Calculated properties

SnCs₂GeBr₆ [#146] by r2SCAN+rVV10 => magnetization M 0.00 μB/atom
LiKO [#62] by HSE06 => magnetization M 0.00 μB/atom
Mo₂P₂O₇ [#15] by r2SCAN+U => magnetization M 0.00 μB/atom
TiCd₁₄Se₁₆ [#28] by r2SCAN+rVV10 => magnetization M 0.00 μB/atom
Os2Ga5Si [Fmmm] by r2SCAN => magnetization M 0.00 μB/atom
Cu₂Ti₁₂Li₆B₃₂Br [#166] by r2SCAN => magnetization M 0.00 μB/atom
NiFeP [#129] by r2SCAN => magnetization M 0.00 μB/atom
Ba₃HgP₈F₄₈ [#38] by r2SCAN => magnetization M 0.00 μB/atom
GaLaSe₃ [#62] by r2SCAN => magnetization M 0.00 μB/atom
Sc₃YC₃ [#17] by r2SCAN+rVV10 => magnetization M 0.00 μB/atom
GaSBr [Pca21] by HSE06+D3 => magnetization M 0.00 μB/atom
SnAs₂O₅ [#60] by r2SCAN => magnetization M 0.00 μB/atom
Be2OS [I-42d] by r2SCAN => magnetization M 0.00 μB/atom
Bi₄Ti₆KSb₄ [#191] by r2SCAN+rVV10 => magnetization M 0.00 μB/atom
Al₄SmC₃N [#12] by r2SCAN (remark: 4f moments left out) => magnetization M 0.00 μB/atom
PtSc₂Ge [#11] by r2SCAN => magnetization M 0.00 μB/atom
B₅Se₂S₃ [#166] by r2SCAN+rVV10 => magnetization M 0.00 μB/atom
Zn₈SbO₉F₃ [#44] by HSE06 => magnetization M 0.00 μB/atom
Zn3BeS4 [P-43m] by r2SCAN+rVV10 => magnetization M 0.00 μB/atom
ReSeS [#216] by r2SCAN+rVV10 => magnetization M 0.00 μB/atom
Li₂NH₃Te [#14] by vdW-DF3-opt2 => magnetization M 0.00 μB/atom
NiMg₂F₆ [#136] by r2SCAN => magnetization M 0.00 μB/atom
Al2Si7C7N2 [P3m1] by r2SCAN+rVV10 => magnetization M 0.00 μB/atom
InP₂O₂N₃ [#14] by r2SCAN => magnetization M 0.00 μB/atom
MoCu₂O₄ [#125] by r2SCAN => magnetization M 0.00 μB/atom
SnAg₂Se₂S [#36] by r2SCAN+rVV10 => magnetization M 0.00 μB/atom
2H-MoS₂ by rev-vdW-DF2 => magnetization M 0.00 μB/atom
FeAs₃ [#15] by r2SCAN => magnetization M 0.00 μB/atom
Zr₃HfMg₂Li₄N₈ [#166] by r2SCAN => magnetization M 0.00 μB/atom
B1 BaO by HSE06 => magnetization M 0.00 μB/atom
AlCo₃Zr₂ [#212] by r2SCAN => magnetization M 0.55 μB/atom
Mn₃O₈Te₂ [#5] by r2SCAN+rVV10 (remark: the magnetic order is undecided) => magnetization M 0.23 μB/atom